DFT results

Within transition-state theory on r2SCAN+rVV10, the reaction [C5H7O2]* + Ta(NMe2)5 → NMe2* + [C5H7O2]Ta(NMe2)4* (Ta(NMe2)5 = pentakis(dimethylamido)tantalum) at a full inhibitor layer of acetylacetone (enol) (bound by Hacac → C5H7O2* + ½ H2; 2.7 per nm²), less one molecule per cell, on bare Cu(111) (1.48 nm² cell, gas at 10 Pa) (remark: not checked against measurements; from a constrained structure, not a true saddle; with estimated vibrations) is found to have a log10 of the attempt frequency for reaction from the adsorbed state in s⁻¹ at 250 °C of 14.1 and a log10 of the rate constant from the adsorbed state in s⁻¹ at 250 °C of 6.1. Within PBEsol on r2SCAN+rVV10 geometries, a freestanding HfO2 membrane with (101) faces and 6 cation layers, derived from the tetragonal P42/nmc polymorph (Miller indices based on a 3.6 × 3.6 × 5.2 Å unit cell, unpassivated, 2 Lu_Hf + 1 V_O per 45 Å² cell, Lu in the surface cation layer) (remark: the same calculation in r2SCAN+rVV10 missed its lab check; the doped film is only metastable; includes the doped film's leaving its phase with the dopants in the middle) is found to have a segregation energy from the film's middle (negative if favorable) of -0.051 eV per Lu. Within r2SCAN+rVV10, a C atom (in C5H7O2; bonded to 3 H and C; one of 2 alike) of reacted acetylacetone (enol) (split into C5H7O2 (on Al) and H (on O)) on bare α-Al2O3 (0001) substrate (at a coverage of 0.73/nm²) (remark: other products may be lower) is found to have a shortest C–H bond length of 1.09 angstrom, a largest bond length d(C–H) of 1.10 angstrom, a bond length d(C-C) of 1.49 angstrom and a perpendicular height above the outermost heavy atom of the adsorbate-free substrate of 3.0 angstrom. Within B2GP-PLYP-D3(BJ)//ωB97X-D3(BJ), electron-impact cracking of GeBrI3 gas to GeI3⁺ + Br + 2e⁻ (remark: not checked against measurements) is found to have a thermochemical onset at 0 K of 10.45 eV. Within r2SCAN + Boltzmann transport with a constant mean free path, Ca2GeIn2Sr (Cmcm) (r2SCAN-relaxed structure, a < b < c) (remark: this method missed its lab check; so anisotropic that a polycrystal's value can lie far from the mean) is found to have a nH(295 K) from the magnitude of the mean Hall coefficient of 0.442 ×10²² cm⁻³ and a Hall-effect mobility at 295 K per nm of carrier mean free path of 4.16 cm²/(V s). Within rev-vdW-DF2//r2SCAN+rVV10, the etch step (*Si)2(*SiH)SiH + H2O2(g) → (*Si)2SiH(OH) + *SiH(OH) (H2O2 breaking the Si-Si dimer bond; biaxially strained by +2%) on Si(100)-2×1 with the dangling bond of every dimer atom saturated by one H (A_cell = 1.23 nm²) (remark: not checked against measurements) is found to have an E(product) − E(separated reactants) of -5.02 eV. Within HSE, H interstitial in a TiN(001)/amorphous Al2O3/TiN(001) stack (3.6 Å into the electrode, measured from interface 2, 8.6×10¹³/cm²) (remark: one site in one model) is found to have a charge state of the H atom by Bader charge partitioning of 0.20 e. Within PBE0-D3(BJ)//ωB97X-D3(BJ), the gas-phase dissociative ionization e⁻ + GeMe(OMe) → GeMe + OCH3⁺ (rearranged) + 2 e⁻ (remark: not checked against measurements) is found to have a thermochemical onset at 0 K of 11.05 eV. stepped Mo(321) with one top-plane Mo atom replaced by Cu was studied in BEEF-vdW on rescaled rev-vdW-DF2 geometries (remark: the same calculation in rev-vdW-DF2 missed its lab check on pure metals; run without spin, though it may be magnetic), where its E_f(Cu_Mo) with respect to solid Cu and Mo equals -0.32 eV and its solute segregation energy (zero at the corresponding site 4.0 Å deep, negative where this site is more stable) equals -1.40 eV. One Cl2 molecule in amorphous SiCN:H dielectric whose H atomic fraction is 39% (represented by Si36N22C28H54) was studied in PBE0-D3(BJ) on r2SCAN+rVV10 geometries (remark: not checked against measurements; the glass is a bond-switching model; for the intact gas, which may also react with the glass; in some cells the gas is partly an ion, which semilocal DFT favours), where its insertion energy at the most favorable site (from the gas phase, negative when bound, median across 5 cells) equals -0.35 eV. Within DD-PBE0 on HSE06 geometries, a vacancy of O next to a vacancy of O in HfZrO4 (Pc) (polar orthorhombic phase, Hf and Zr in alternate (001) planes, charge +1, spin 1/2, on the O site with 1 Hf and 2 Zr at a mean 2.11 Å and the O site with 2 Hf and 2 Zr at a mean 2.19 Å, about C1 symmetry, nucleus: Zr with 5 O at 2.03 to 2.29 Å, 3.93 Å from the atom with the most spin) is found to have an e²qQ/h (⁹¹Zr) of -34.8 MHz and a ∫(ρ↑ − ρ↓) dV over the atom's Voronoi cell of 0.154 electrons. the reaction BC* → B* + C* on Si-terminated tetragonal WSi2(112) was studied in harmonic transition-state theory on RPBE//rev-vdW-DF2 (remark: the surface itself rearranges), where its log10 kf(200 °C) in s⁻¹ equals -6.1, its log10 kf(300 °C) in s⁻¹ equals -2.8 and its log10 kf(400 °C) in s⁻¹ equals -0.4. Within ωB97M-V//ωB97X-D3(BJ), the dipolar dissociation (DD) channel e⁻ + ZrOF2 → F⁻ + [ZrOF]⁺ + e⁻ (gas phase) (remark: not checked against measurements) is found to have a thermochemical onset at 0 K of 10.33 eV. Within transition-state theory on RPBE//r2SCAN+rVV10, the etch step (*N)2(*NH)SiH + H2O(g) → (*N)2(*NH)Si(OH) + H2(g) (H2O replacing H) on β-Si3N4(0001) surface with 6.0 NH2 groups and 6.0 NH groups per nm² (A_cell = 1.50 nm²) (remark: r2SCAN+rVV10 missed its lab check on barriers) is found to have a base-10 logarithm of the reaction rate in s⁻¹ per unoccupied site, starting from the gaseous reactant at 1 Torr and 25 °C of -31.1, a base-10 logarithm of the reaction rate in s⁻¹ per unoccupied site, starting from the gaseous reactant at 1 Torr and 250 °C of -16.8 and a base-10 logarithm of the reaction rate in s⁻¹ per unoccupied site, starting from the gaseous reactant at 1 Torr and 600 °C of -9.0. Interstitial W in rutile TiO2 (P42/mnm) was studied in HSE (remark: a lower state may be missing; the guest may have taken a host atom's site; spin-orbit coupling matters here, and is left out; less sure for a partly filled d or f shell; an unsure finite-size correction; the host's gap is unsure; this method missed its lab check), where its transition level ε(6+/4+) measured from the VBM equals 2.98 eV and its transition level ε(6+/4+) measured down from the CBM equals 0.43 eV. Within rev-vdW-DF2//r2SCAN+rVV10, the reaction HBr(g) → HBr(surface, split or whole) on initially clean amorphous HfO2 after adsorption of 5.0 HBr/nm² (1.20 nm² slab cell) (remark: not checked against measurements; a rebuilt layer, which a real surface needn't reach; one patch of a glass that a learned potential made) is found to have a mean reaction energy between zero coverage and this coverage of -1.41 eV and a mean reaction energy between 2.5 nm⁻² and this coverage of -0.96 eV.